{"formula": "Si_Mo in a-MoN", "case": "site average", "xc": "RPBE on r²SCAN geometries", "remark": "not checked against measurements; a learned potential made the glass; some hops don't start from their lowest state; only 1 site gave a value; sites were chosen for an easy hop of the host's atom", "E_bind to an adjacent Mo vacancy (> 0 for attraction) [eV]": 0.57, "E_a(vacancy hop) − E_a(Mo self-hop), from barrier difference minus vacancy binding [eV]": -1.32}